Simulation summary

ordered CsI₀.₇₅Cl₀.₂₅ (space group Im-3m) by PBEsol (remark: doubtful: the cell and its end members may not have kept one structure) → mixing energy relative to CsCl and CsI in the Pm-3m structure 28.94 meV/atom